Computed values

PET-OMat-S (machine-learned potential) gives Ir3Co5 [No. 35] a lowest ω_opt(Γ) (< 0 if imaginary) of 84.90 cm-1.

r2SCAN meta-GGA predicts that wurtzite gallium phosphide [No. 186] has a lowest ω_opt(Γ) (< 0 if imaginary) of 87.10 cm-1.

DFT-LDA gives Cd3SeTe2 [No. 156] (pressurized to 3 GPa) a lowest ω_opt(Γ) (< 0 if imaginary) of 20.30 cm-1.

MACE-MPA-0 (machine-learned potential) predicts that ZrSi3C4 [No. 156] has a lowest ω_opt(Γ) (< 0 if imaginary) of 10.16 cm-1.

DFT (PBEsol) gives MgCdZnO3 [No. 156] (+1% equibiaxial strain in (0001)) a lowest ω_opt(Γ) (< 0 if imaginary) of 33.11 cm-1.

DFT (PBEsol) gives GeZrO4 [No. 65] a lowest ω_opt(Γ) (< 0 if imaginary) of 122.6 cm-1, a relative permittivity ε_r (electronic contribution, averaged over directions) of 4.936 and a long-wavelength refractive index n_∞ averaged over polarisation directions of 2.222.

DFT-LDA predicts that marcasite-type ruthenium diphosphide [No. 58] (uniaxially strained by +2% along [100]) has a lowest ω_opt(Γ) (< 0 if imaginary) of 190.4 cm-1.

PET-MAD-S 1.6+D3(BJ) (machine-learned potential) predicts that barium oxide (BaO) [No. 129] has a lowest ω_opt(Γ) (< 0 if imaginary) of 109.5 cm-1.

PET-MAD-S 1.6 (machine-learned potential) gives BaGa2H2 [P-3m1] (-1.5% uniaxial strain along [0001]) a lowest ω_opt(Γ) (< 0 if imaginary) of 101.0 cm-1.

PET-OMat-S (machine-learned potential) predicts that CoCu2Al [No. 160] has a lowest ω_opt(Γ) (< 0 if imaginary) of 91.01 cm-1.

PET-OMat-S (machine-learned potential) gives CSi9 [No. 44] a lowest ω_opt(Γ) (< 0 if imaginary) of 118.2 cm-1.

SCAN gives LiC [No. 71] (+4.5% equibiaxial strain in (001)) a lowest ω_opt(Γ) (< 0 if imaginary) of 272.7 cm-1.

DFT-LDA predicts that rock-salt ScSb [Fm-3m] (-2% uniaxial strain along [001]) has a lowest ω_opt(Γ) (< 0 if imaginary) of 224.5 cm-1.

MACE-MPA-0 (machine-learned potential) gives Pd6GeSi2 [No. 189] a lowest ω_opt(Γ) (< 0 if imaginary) of 27.60 cm-1.

PET-MAD-S 1.6 (machine-learned potential) gives cubic Laves phase ScAl2 a lowest ω_opt(Γ) (< 0 if imaginary) of 195.4 cm-1.

PET-OMat-S (machine-learned potential) gives Ti2PtNiSi4 [Pm] a lowest ω_opt(Γ) (< 0 if imaginary) of 114.8 cm-1.

PW91 predicts that rock-salt scandium nitride [No. 225] (shear strain of +2.25% between the [110] and [001] directions) has a lowest ω_opt(Γ) (< 0 if imaginary) of 283.8 cm-1.

DFT (PBEsol) predicts that wurtzite CdS [P63mc] (+2.4% biaxial strain in the (11-20) plane) has a lowest ω_opt(Γ) (< 0 if imaginary) of 42.43 cm-1.

SCAN predicts that wurtzite boron phosphide (+0.5% equibiaxial strain in (0001)) has a lowest ω_opt(Γ) (< 0 if imaginary) of 229.6 cm-1.

Tersoff (force field) gives SiGe [No. 164] (+2.4% equibiaxial strain in (11-20)) a lowest ω_opt(Γ) (< 0 if imaginary) of 142.7 cm-1.

PET-OMat-S (machine-learned potential) predicts that Fe2PdNiB2 [Fmm2] has a lowest ω_opt(Γ) (< 0 if imaginary) of -167.1 cm-1.

SevenNet-0 (machine-learned potential) gives Eu2OSe [No. 166] a lowest ω_opt(Γ) (< 0 if imaginary) of 62.56 cm-1.

rigid-ion Morse (force field) gives rutile titanium dioxide [No. 136] (shear strain of +5.4% between the [110] and [001] directions) a lowest ω_opt(Γ) (< 0 if imaginary) of 223.1 cm-1.

GFN1-xTB (tight binding) predicts that B3PAs2 [No. 44] (+2.4% equibiaxial strain in (100)) has a lowest ω_opt(Γ) (< 0 if imaginary) of 171.7 cm-1.